Relaxed structures from a DFT study of atomic I adsorbed on Rh(111) precovered with 3.0 PF3 per nm²

They can include metastable forms and reference structures, such as a clean host or a free molecule. Learned potentials proposed many of the starting structures, and made any amorphous part.

A slab (F9IP3Rh64), relaxed in rev-vdW-DF2 with the first 32 atoms held:
77
Lattice="10.7803 0 0 -5.3901 9.336 0 0 0 22.5" pbc="T T F"
Rh 0 1.556 6
Rh 2.695 1.556 6
Rh 5.39 1.556 6
Rh 8.085 1.556 6
Rh -1.347 3.89 6
Rh 1.347 3.89 6
Rh 4.043 3.89 6
Rh 6.738 3.89 6
Rh -2.695 6.224 6
Rh 0 6.224 6
Rh 2.695 6.224 6
Rh 5.39 6.224 6
Rh -4.043 8.558 6
Rh -1.348 8.558 6
Rh 1.348 8.558 6
Rh 4.043 8.558 6
Rh 1.347 0.778 8.2
Rh 4.043 0.778 8.2
Rh 6.738 0.778 8.2
Rh 9.433 0.778 8.2
Rh 0 3.112 8.2
Rh 2.695 3.112 8.2
Rh 5.39 3.112 8.2
Rh 8.085 3.112 8.2
Rh -1.347 5.446 8.2
Rh 1.347 5.446 8.2
Rh 4.043 5.446 8.2
Rh 6.738 5.446 8.2
Rh -2.695 7.78 8.2
Rh 0 7.78 8.2
Rh 2.695 7.78 8.2
Rh 5.39 7.78 8.2
Rh 2.679 0.004 10.372
Rh 5.386 0.002 10.373
Rh 8.084 0.005 10.369
Rh 1.34 2.345 10.379
Rh 4.033 2.339 10.358
Rh 6.738 2.34 10.368
Rh 9.43 2.336 10.353
Rh -0.004 4.667 10.381
Rh 2.692 4.67 10.376
Rh 5.388 4.674 10.383
Rh 8.077 4.671 10.397
Rh -1.357 6.996 10.369
Rh 1.345 6.999 10.359
Rh 4.042 7.006 10.381
Rh 6.733 7.005 10.371
Rh 5.386 9.333 10.394
Rh -0.019 1.572 12.521
Rh 2.697 1.576 12.526
Rh 5.376 1.553 12.513
Rh 8.077 1.561 12.527
Rh -1.352 3.881 12.523
Rh 4.037 3.889 12.526
Rh 0.012 6.229 12.529
Rh 2.682 6.234 12.522
Rh 5.358 6.216 12.528
Rh 1.328 8.564 12.517
Rh -2.693 6.193 12.562
Rh -4.08 8.589 12.565
Rh -1.306 8.586 12.553
Rh 1.343 3.893 12.709
Rh 6.728 3.877 12.705
Rh 4.016 8.565 12.706
I -2.649 7.828 14.693
P 6.694 3.74 14.834
P 1.4 3.935 14.841
P 3.876 8.629 14.835
F 5.982 2.522 15.548
F 2.466 8.657 15.549
F 9.918 0.496 15.624
F 1.454 2.578 15.647
F 8.056 3.674 15.632
F 0.22 4.608 15.646
F 2.592 4.661 15.584
F 6.02 4.892 15.678
F 4.51 7.459 15.686

A slab (F9IP3Rh64), relaxed in rev-vdW-DF2 with the first 32 atoms held:
77
Lattice="10.7803 0 0 -5.3901 9.336 0 0 0 22.5" pbc="T T F"
Rh 0 1.556 6
Rh 2.695 1.556 6
Rh 5.39 1.556 6
Rh 8.085 1.556 6
Rh -1.347 3.89 6
Rh 1.347 3.89 6
Rh 4.043 3.89 6
Rh 6.738 3.89 6
Rh -2.695 6.224 6
Rh 0 6.224 6
Rh 2.695 6.224 6
Rh 5.39 6.224 6
Rh -4.043 8.558 6
Rh -1.348 8.558 6
Rh 1.348 8.558 6
Rh 4.043 8.558 6
Rh 1.347 0.778 8.2
Rh 4.043 0.778 8.2
Rh 6.738 0.778 8.2
Rh 9.433 0.778 8.2
Rh 0 3.112 8.2
Rh 2.695 3.112 8.2
Rh 5.39 3.112 8.2
Rh 8.085 3.112 8.2
Rh -1.347 5.446 8.2
Rh 1.347 5.446 8.2
Rh 4.043 5.446 8.2
Rh 6.738 5.446 8.2
Rh -2.695 7.78 8.2
Rh 0 7.78 8.2
Rh 2.695 7.78 8.2
Rh 5.39 7.78 8.2
Rh 5.387 0.003 10.376
Rh 8.081 0.003 10.381
Rh 10.771 0.002 10.373
Rh 1.344 2.334 10.369
Rh 4.044 2.333 10.355
Rh 6.734 2.337 10.377
Rh 9.422 2.347 10.372
Rh -0.016 4.677 10.369
Rh 2.692 4.671 10.369
Rh 5.388 4.674 10.373
Rh 8.077 4.665 10.395
Rh -4.037 6.999 10.351
Rh -1.35 7.01 10.395
Rh 1.331 7.005 10.37
Rh 4.037 7.009 10.372
Rh -2.7 9.334 10.375
Rh -0.001 1.545 12.515
Rh 2.685 1.57 12.52
Rh 5.379 1.563 12.522
Rh 8.074 1.556 12.524
Rh 4.023 3.891 12.518
Rh -2.736 6.248 12.52
Rh 2.702 6.229 12.511
Rh 5.382 6.231 12.523
Rh -4.05 8.562 12.521
Rh 1.344 8.569 12.524
Rh -1.368 3.876 12.577
Rh 1.379 3.871 12.571
Rh 0.002 6.247 12.576
Rh 6.712 3.892 12.708
Rh -1.357 8.579 12.709
Rh 4.039 8.559 12.704
I 0.053 4.635 14.715
P 6.551 3.879 14.836
P 4.081 8.506 14.837
P -1.35 8.716 14.838
F 5.134 3.949 15.535
F 3.381 0.62 15.564
F 3.103 7.542 15.618
F 5.411 8.096 15.587
F 0.027 8.734 15.614
F 9.171 0.482 15.66
F 7.12 2.655 15.654
F 7.242 5.026 15.674
F -2.05 7.587 15.691

A slab (F9IP3Rh64), relaxed in rev-vdW-DF2 with the first 32 atoms held:
77
Lattice="10.7803 0 0 -5.3901 9.336 0 0 0 22.5" pbc="T T F"
Rh 0 1.556 6
Rh 2.695 1.556 6
Rh 5.39 1.556 6
Rh 8.085 1.556 6
Rh -1.347 3.89 6
Rh 1.347 3.89 6
Rh 4.043 3.89 6
Rh 6.738 3.89 6
Rh -2.695 6.224 6
Rh 0 6.224 6
Rh 2.695 6.224 6
Rh 5.39 6.224 6
Rh -4.043 8.558 6
Rh -1.348 8.558 6
Rh 1.348 8.558 6
Rh 4.043 8.558 6
Rh 1.347 0.778 8.2
Rh 4.043 0.778 8.2
Rh 6.738 0.778 8.2
Rh 9.433 0.778 8.2
Rh 0 3.112 8.2
Rh 2.695 3.112 8.2
Rh 5.39 3.112 8.2
Rh 8.085 3.112 8.2
Rh -1.347 5.446 8.2
Rh 1.347 5.446 8.2
Rh 4.043 5.446 8.2
Rh 6.738 5.446 8.2
Rh -2.695 7.78 8.2
Rh 0 7.78 8.2
Rh 2.695 7.78 8.2
Rh 5.39 7.78 8.2
Rh 2.678 0.004 10.372
Rh 5.386 0.002 10.373
Rh 8.084 0.005 10.369
Rh 1.34 2.345 10.381
Rh 4.033 2.338 10.358
Rh 6.738 2.34 10.369
Rh 9.429 2.335 10.354
Rh -0.005 4.667 10.379
Rh 2.692 4.67 10.376
Rh 5.388 4.673 10.383
Rh 8.078 4.672 10.396
Rh -1.357 6.997 10.369
Rh 1.345 7 10.358
Rh 4.042 7.004 10.38
Rh 6.733 7.005 10.371
Rh 5.385 9.333 10.396
Rh -0.02 1.571 12.522
Rh 2.696 1.577 12.529
Rh 5.377 1.554 12.513
Rh 8.078 1.562 12.525
Rh -1.35 3.882 12.525
Rh 4.037 3.89 12.524
Rh 0.01 6.23 12.526
Rh 2.681 6.231 12.522
Rh 5.359 6.216 12.528
Rh 1.328 8.563 12.517
Rh -2.693 6.194 12.561
Rh -4.079 8.589 12.564
Rh -1.306 8.588 12.552
Rh 1.342 3.895 12.71
Rh 6.729 3.878 12.705
Rh 4.016 8.563 12.707
I -2.648 7.828 14.693
P 6.72 3.767 14.836
P 1.372 3.964 14.842
P 3.847 8.568 14.836
F 2.509 9.03 15.538
F 6.051 2.541 15.572
F 8.094 3.751 15.62
F 2.752 4.05 15.607
F 0.643 5.143 15.603
F 4.038 7.217 15.63
F 10.228 0.114 15.691
F 0.752 2.772 15.669
F 6.024 4.912 15.673

A slab (F9IP3Rh64), relaxed in rev-vdW-DF2 with the first 32 atoms held:
77
Lattice="10.7803 0 0 -5.3901 9.336 0 0 0 22.5" pbc="T T F"
Rh 0 1.556 6
Rh 2.695 1.556 6
Rh 5.39 1.556 6
Rh 8.085 1.556 6
Rh -1.347 3.89 6
Rh 1.347 3.89 6
Rh 4.043 3.89 6
Rh 6.738 3.89 6
Rh -2.695 6.224 6
Rh 0 6.224 6
Rh 2.695 6.224 6
Rh 5.39 6.224 6
Rh -4.043 8.558 6
Rh -1.348 8.558 6
Rh 1.348 8.558 6
Rh 4.043 8.558 6
Rh 1.347 0.778 8.2
Rh 4.043 0.778 8.2
Rh 6.738 0.778 8.2
Rh 9.433 0.778 8.2
Rh 0 3.112 8.2
Rh 2.695 3.112 8.2
Rh 5.39 3.112 8.2
Rh 8.085 3.112 8.2
Rh -1.347 5.446 8.2
Rh 1.347 5.446 8.2
Rh 4.043 5.446 8.2
Rh 6.738 5.446 8.2
Rh -2.695 7.78 8.2
Rh 0 7.78 8.2
Rh 2.695 7.78 8.2
Rh 5.39 7.78 8.2
Rh 2.687 0.003 10.372
Rh 5.382 0.004 10.373
Rh 8.087 0.006 10.367
Rh -1.349 2.34 10.371
Rh 1.341 2.333 10.359
Rh 4.034 2.347 10.375
Rh 6.737 2.338 10.353
Rh -2.695 4.675 10.396
Rh -0.008 4.665 10.377
Rh 2.696 4.671 10.378
Rh 5.38 4.671 10.382
Rh -1.356 7.003 10.366
Rh 1.345 6.994 10.361
Rh 4.043 7.011 10.378
Rh 6.732 6.998 10.373
Rh 5.379 9.332 10.396
Rh 0.001 1.56 12.521
Rh 2.678 1.578 12.526
Rh 5.399 1.552 12.516
Rh 8.057 1.57 12.52
Rh 1.339 3.889 12.524
Rh 6.728 3.883 12.52
Rh 0.023 6.224 12.523
Rh 2.672 6.231 12.521
Rh 5.369 6.218 12.528
Rh 1.329 8.563 12.517
Rh -2.708 6.198 12.564
Rh -4.077 8.587 12.556
Rh -1.303 8.585 12.554
Rh -1.347 3.881 12.707
Rh 4.038 3.888 12.707
Rh 4.013 8.565 12.719
I -2.675 7.839 14.688
P -1.288 3.834 14.84
P 4.032 3.85 14.841
P 3.738 8.599 14.838
F 8.15 0.31 15.508
F 4.4 2.515 15.602
F -0.579 2.638 15.591
F 2.705 4.175 15.633
F 4.996 4.812 15.642
F -0.583 5.009 15.629
F 3.193 7.314 15.582
F 8.142 3.821 15.66
F 4.977 8.862 15.783
